DFT results

| formula | case | functional | remark | d$_{TS}$(Ru–C), reacting atoms [Å] | d$_{TS}$(Ru–Cu), reacting atoms [Å] | d$_{TS}$(C–Cu), reacting atoms [Å] |
|---|---|---|---|---|---|---|
| bare copper(111) | reaction Ru(chd)(CO)3 → Ru(chd)(CO)2* + CO* (Ru(chd)(CO)3 = tricarbonyl(1,3-cyclohexadiene)ruthenium) at a full inhibitor layer of acetylacetone (enol) (bound by Hacac → C5H7O2* + ½ H2; 2.7 per nm²), 1.48 nm² supercell | r²SCAN+rVV10 | an unconfirmed saddle; the inhibitors move aside, over an unknown barrier | 2.47 | 2.90 | 2.20 |